Simulation summary

* borosilicate glass (Si₃₀B₈O₇₂ model, Si:B = 15:4), one HF molecule, at one cell's bottleneck, in a ring of 8 Si and 8 O atoms, centred 1.85 Å from the nearest atom of the undisturbed glass, closest contact H to O 1.63 Å: rev-vdW-DF2 on r²SCAN+rVV10 geometries (remark: not checked against measurements; the glass is a bond-switching model) overall permeation barrier along the optimal minimum-energy path (MEP) through the glass, referenced to the isolated gas species 0.09 eV, diffusion barrier (highest point on the lowest-barrier path through the glass, relative to the lowest-energy site) 0.58 eV
* non-crystalline Ga₂O₃, one Ar atom, at one supercell's bottleneck, with a closest Ar–O contact of 2.50 Å and its centre 1.81 Å from the nearest atom of the empty host: r²SCAN+rVV10 (remark: not checked against measurements; a learned potential made the glass; bonds of the glass change; what the saddle joins is unconfirmed; a lower path may be missing; the top is approximate, as no saddle converged) overall permeation barrier along the optimal minimum-energy path (MEP) through the glass, referenced to the isolated gas species 5.06 eV, diffusion barrier (highest point on the lowest-barrier path through the glass, relative to the lowest-energy site) 4.10 eV, ΔZPE (permeation barrier) 0.03 eV
* non-crystalline Al₂SiO₅, one Ne atom, at one cell's bottleneck, in a ring of 3 Al, 3 Si and 6 O atoms, centred 1.65 Å from the nearest atom of the undisturbed glass, closest contact Ne to O 2.29 Å: rev-vdW-DF2 on r²SCAN+rVV10 geometries (remark: not checked against measurements; a learned potential made the glass; bonds of the glass change) overall permeation barrier along the optimal minimum-energy path (MEP) through the glass, referenced to the isolated gas species 1.28 eV, diffusion barrier (highest point on the lowest-barrier path through the glass, relative to the lowest-energy site) 1.38 eV
* non-crystalline Sc₂O₃, one Kr atom, at one cell's bottleneck, in a ring of 5 Sc and 5 O atoms, centred 1.99 Å from the nearest atom of the undisturbed glass, closest contact Kr to O 2.43 Å: PBE0-D3(BJ) on r²SCAN+rVV10 geometries (remark: not checked against measurements; a learned potential made the glass; bonds of the glass change; a lower path may be missing) overall permeation barrier along the optimal minimum-energy path (MEP) through the glass, referenced to the isolated gas species 5.40 eV, diffusion barrier (highest point on the lowest-barrier path through the glass, relative to the lowest-energy site) 2.87 eV
* non-crystalline As₂Se₃, one He atom, at one supercell's bottleneck, with a closest He–As contact of 2.77 Å and its centre 2.47 Å from the nearest atom of the empty host: r²SCAN+rVV10 (remark: not checked against measurements; a learned potential made the glass) overall permeation barrier along the optimal minimum-energy path (MEP) through the glass, referenced to the isolated gas species 0.33 eV, diffusion barrier (highest point on the lowest-barrier path through the glass, relative to the lowest-energy site) 0.34 eV, ΔZPE (permeation barrier) 0.04 eV
* amorphous Zr2Al2O7, one N2 molecule, at one cell's bottleneck, centred 1.51 Å from the nearest atom of the undisturbed glass, closest contact N to O 2.17 Å: r²SCAN+rVV10 (remark: not checked against measurements; a learned potential made the glass; bonds of the glass change; for the intact gas, which may also react with the glass; the gas is partly an ion, which semilocal DFT favours; a lower path may be missing) overall permeation barrier along the optimal minimum-energy path (MEP) through the glass, referenced to the isolated gas species 5.72 eV, diffusion barrier (highest point on the lowest-barrier path through the glass, relative to the lowest-energy site) 3.90 eV, ΔZPE (permeation barrier) 0.09 eV
* non-crystalline TiSi₂O₆, one Ne atom, at one cell's bottleneck, in a ring of 3 Ti, 4 Si and 7 O atoms, centred 2.22 Å from the nearest atom of the undisturbed glass, closest contact Ne to O 2.40 Å: PBE0-D3(BJ) on r²SCAN+rVV10 geometries (remark: not checked against measurements; a learned potential made the glass) overall permeation barrier along the optimal minimum-energy path (MEP) through the glass, referenced to the isolated gas species 0.53 eV
* amorphous HfAl2O5, one Kr atom, at one cell's bottleneck, in a ring of 5 Al and 5 O atoms, centred 1.17 Å from the nearest atom of the undisturbed glass, closest contact Kr to Al 2.48 Å: r²SCAN+rVV10 (remark: not checked against measurements; a learned potential made the glass; bonds of the glass change; a lower path may be missing) overall permeation barrier along the optimal minimum-energy path (MEP) through the glass, referenced to the isolated gas species 5.99 eV, diffusion barrier (highest point on the lowest-barrier path through the glass, relative to the lowest-energy site) 4.37 eV, ΔZPE (permeation barrier) 0.03 eV
* amorphous Y2Si2O7, one H2O molecule, at one cell's bottleneck, in a ring of 3 Y, 3 Si and 6 O atoms, centred 1.67 Å from the nearest atom of the undisturbed glass, closest contact H to O 1.72 Å: rev-vdW-DF2 on r²SCAN+rVV10 geometries (remark: not checked against measurements; a learned potential made the glass; for the intact gas, which may also react with the glass; a lower path may be missing) overall permeation barrier along the optimal minimum-energy path (MEP) through the glass, referenced to the isolated gas species 1.45 eV, diffusion barrier (highest point on the lowest-barrier path through the glass, relative to the lowest-energy site) 2.97 eV
* non-crystalline MgAl₂O₄, one N2 molecule, at one cell's bottleneck, in a ring of 3 Al, 3 Mg and 6 O atoms, centred 1.55 Å from the nearest atom of the undisturbed glass, closest contact N to Mg 2.11 Å: rev-vdW-DF2 on r²SCAN+rVV10 geometries (remark: not checked against measurements; a learned potential made the glass; bonds of the glass change; a lower path may be missing) overall permeation barrier along the optimal minimum-energy path (MEP) through the glass, referenced to the isolated gas species 3.84 eV, diffusion barrier (highest point on the lowest-barrier path through the glass, relative to the lowest-energy site) 2.82 eV
* non-crystalline La₂Si₂O₇, one H2 molecule, at one cell's bottleneck, in a ring of 3 La, 1 Si and 4 O atoms, centred 1.73 Å from the nearest atom of the undisturbed glass, closest contact H to O 1.99 Å: r²SCAN+rVV10 (remark: not checked against measurements; a learned potential made the glass; bonds of the glass change; a lower path may be missing) overall permeation barrier along the optimal minimum-energy path (MEP) through the glass, referenced to the isolated gas species 1.06 eV, diffusion barrier (highest point on the lowest-barrier path through the glass, relative to the lowest-energy site) 1.11 eV, ΔZPE (permeation barrier) 0.16 eV
* non-crystalline InGaZnO₄, one Ar atom, at one supercell's bottleneck, with a closest Ar–O contact of 2.51 Å and its centre 1.95 Å from the nearest atom of the empty host: r²SCAN+rVV10 (remark: not checked against measurements; a learned potential made the glass; bonds of the glass change; the gas only turns or shifts at the saddle; the barrier is only a lower bound for its path; a lower path may be missing; the top is approximate, as no saddle converged) overall permeation barrier along the optimal minimum-energy path (MEP) through the glass, referenced to the isolated gas species 3.67 eV, diffusion barrier (highest point on the lowest-barrier path through the glass, relative to the lowest-energy site) 2.34 eV, ΔZPE (permeation barrier) 0.04 eV
* non-crystalline GeO₂, one HF molecule: r²SCAN on r²SCAN+rVV10 geometries (remark: not checked against measurements; a learned potential made the glass; in some cells a lower path may be missing, or the gas reacts beyond the saddle, or one of the path's saddles is unconfirmed, so the barrier may be too low) energy barrier for permeation from the gas phase to the highest saddle point on the most favourable path through the glass, median across 5 simulation cells -0.04 eV, median diffusion activation energy E_D (5 cells, maximum along the most favourable pathway through the glass, measured from the most stable site) 0.60 eV
* non-crystalline LaAlO₃, one H2O molecule, at one supercell's bottleneck, with a closest H–O contact of 1.40 Å and its centre 1.14 Å from the nearest atom of the empty host: r²SCAN+rVV10 (remark: not checked against measurements; a learned potential made the glass; bonds of the glass change; for the intact gas, which may also react with the glass; the gas reacts beyond the saddle; one of the path's saddles is unconfirmed, so the barrier may be too low; a lower path may be missing) overall permeation barrier along the optimal minimum-energy path (MEP) through the glass, referenced to the isolated gas species 1.53 eV, diffusion barrier (highest point on the lowest-barrier path through the glass, relative to the lowest-energy site) 2.66 eV, ΔZPE (permeation barrier) 0.10 eV
* amorphous SiO_x (x = 1.75) in a supercell of composition Si₄₀O₇₀, one HF molecule, at one cell's bottleneck, in a ring of 8 Si and 7 O atoms, centred 2.48 Å from the nearest atom of the undisturbed glass, closest contact H to O 1.66 Å: PBE0-D3(BJ) on r²SCAN+rVV10 geometries (remark: not checked against measurements; the glass is a bond-switching model) overall permeation barrier along the optimal minimum-energy path (MEP) through the glass, referenced to the isolated gas species -0.12 eV, diffusion barrier (highest point on the lowest-barrier path through the glass, relative to the lowest-energy site) 0.27 eV
* amorphous GeSe2, one HF molecule, at one cell's bottleneck, centred 2.07 Å from the nearest atom of the undisturbed glass, closest contact H to Se 2.05 Å: PBE0-D3(BJ) on r²SCAN+rVV10 geometries (remark: not checked against measurements; a learned potential made the glass; a lower path may be missing) overall permeation barrier along the optimal minimum-energy path (MEP) through the glass, referenced to the isolated gas species 0.19 eV, diffusion barrier (highest point on the lowest-barrier path through the glass, relative to the lowest-energy site) 0.58 eV
* non-crystalline MgSiO₃, one He atom, at one cell's bottleneck, in a ring of 3 Mg, 1 Si and 4 O atoms, centred 2.02 Å from the nearest atom of the undisturbed glass, closest contact He to O 2.15 Å: r²SCAN on r²SCAN+rVV10 geometries (remark: not checked against measurements; a learned potential made the glass) overall permeation barrier along the optimal minimum-energy path (MEP) through the glass, referenced to the isolated gas species 0.82 eV, diffusion barrier (highest point on the lowest-barrier path through the glass, relative to the lowest-energy site) 0.75 eV